DFT results

We ran PBEsol on Ba5As2OSe (space group P4/mmm) and found that its GH is 22.61 GPa, its polycrystalline Young's modulus (Hill) is 57.16 GPa, its elastic tensor component C11 is 82.35 GPa, its elastic tensor component C12 is 18.62 GPa and its elastic tensor component C13 is 20.96 GPa.
We ran HSE06 on Ga4B3P7 (space group Imm2) (in the unit cell of Al4B3P7) and found that its calculated bandgap is 1.34 eV.
We ran r²SCAN on W5Ge3 (space group I4/mcm) ([100], [001] shear strain component = +3%) and found that its avg. NN distance rNN is 2.562 Å, its shortest Ge–X distance (X in the first shell) is 2.510 Å and its longest Ge bond length in the first coordination shell is 2.870 Å.
We ran r²SCAN+rVV10 on Al3GaInSb5 (space group Cm) (biaxial ε∥ = +0.8%, (001) plane) and found that its hole effective mass mh* harmonically averaged over directions is 0.148 m₀.
We ran MACE-MPA-0 (machine-learned potential) on SnCo2Fe (space group P4/mmm) and found that its cell volume per atom is 13.3 Å³ per atom.
When Li2MnGeSe4 (space group I-42m) is calculated with PBEsol, the CBM effective mass is 0.86 m₀.
We ran PET-OMat-S (machine-learned potential) on ferroelectric perovskite cadmium titanate (space group Pna21) (biaxial ε∥ = -0.75%, (010) plane) and found that its strain energy per atom is 0.966 meV per atom and its average in-plane normal stress (+ tensile, − compressive) is -1.786 GPa.
We ran r²SCAN+rVV10 on SrPbNBr (space group R3m) and found that its median of the optical transition energies is 5.189 eV.
When Ga2Lu (space group P6/mmm) is calculated with mBEEF, the cell volume per atom is 18.6 Å³ per atom.
We ran PET-OMat-S (machine-learned potential) on GaNbZrC (space group P3m1) (33% unlike-species pairs, P3m1 ordering) and found that its transverse wave speed cT in a polycrystalline solid is 3.593 km/s and its Debye temperature ΘD from the average sound velocity is 472.7 K.
We ran HSE06 on Ga5NiCoLa (space group C2/c) and found that its calculated bandgap is 0.00 eV.
We ran HSE06 on HgCdSe2 (space group R-3m) (remark: doubtful: it includes the strain energy of another functional's geometry) and found that its relative energy vs. P4/mmm ordering is 19.54 meV per atom.